Crystal, Case, Method, Remark, Mean length of the stretching bonds [Å]
low-cristobalite SiO2(101) (single-silanol coverage: 4.9 nm⁻²), "band of the Hf-O stretch of OH bonded to Hf (the 3rd highest in wavenumber of 3 such; 2 modes per cell) at the reacting site after the step O-HfCl(OH)2* + H2O → O-Hf(OH)3* + HCl (earlier: HfCl4 binds at O-H and loses Cl as HCl, then H2O replaces the grafted group's Cl with OH, releasing HCl (twice)), slab model with a cell area of 1.6 nm²", GGA-PBEsol, the product may have lower forms, 2.029
amorphous InGaZnO4 with 6.9 OH/nm², "band of the O-Zn stretch of Zn bonded to two O (mixed with the In-O stretch of O bonded to Ga, In and Zn; one mode per cell) at the reacting site after the step O-H* + O-ZnEt* → (O)2Zn* + C2H6 (earlier: ZnEt2 binds at O-H and loses Et as C2H6), slab model with a cell area of 1.2 nm²", rev-vdW-DF2, "one small patch, and a learned potential made the glass; the product may have lower forms", 1.827
(0001) surface of β-Si3N4 bearing 6.0 NH2 and 6.0 NH per square nanometer, "band of the less bonded N-H stretch of hydrogen-bonded NH2 bonded to Hf and Si (one mode per cell) at the reacting site before the step N-HfCl3* + N2H4 → N-HfCl2(NHNH2)* + HCl (earlier: HfCl4 binds at N-H and loses Cl as HCl), slab model with a cell area of 1.5 nm²", rev-vdW-DF2, -, 1.027
hydroxyl-covered (0001) face of alpha-Al2O3 with 15.3 bridged OH groups/nm², "band of the symmetric Si-O stretch of O bonded to C and Si (mixed with the skeletal bend at Si bonded to C and three O; the higher in wavenumber of 2 such; one mode per cell) at the reacting site after the step O-H* + SiPh(OMe)3 → O-SiPh(OMe)2* + MeOH, slab model with a cell area of 1.4 nm²", rev-vdW-DF2, the product may have lower forms, 1.670